At the DFT-r2SCAN level, SnO₂ (P42/mnm) with a substitutional iodine concentration of 1.1×10²¹ cm⁻³ (2.08% of the oxygen positions) (periodic array of neutral dopants, at the undoped r2SCAN lattice, site symmetry m) (remark: not checked against measurements; another form is close in energy, and other methods may prefer it) shows a change from spin-orbit coupling in the Fermi level's depth in the band (undoped host with as many electrons in rigid bands) of -0.001 eV.
At the DFT-r2SCAN level, Sn-doped GaAs (F-43m, 6.25% of As sites substituted, 1.4×10²¹ cm⁻³) (periodically doped with neutral impurities, r2SCAN cell parameters from before doping) (remark: not checked against measurements) shows a change from spin-orbit coupling in the Fermi level's depth in the band (undoped host with as many holes in rigid bands) of 0.102 eV.